Calculated properties

O in fcc Rh: grain-boundary diffusion, Σ9 (221)[11̄0] symmetric tilt by r²SCAN (remark: this method missed its lab check) => energy of the substitutional O above the most stable state of O there 0.43 eV, energy of the interstitial O above the most stable state of O there 0.00 eV
O diffusion in bulk fcc Al by GGA-PBEsol (remark: the same calculation in r2SCAN missed its lab check) => energy of the substitutional O above the most stable state of O there 0.69 eV, energy of the interstitial O above the most stable state of O there 0.00 eV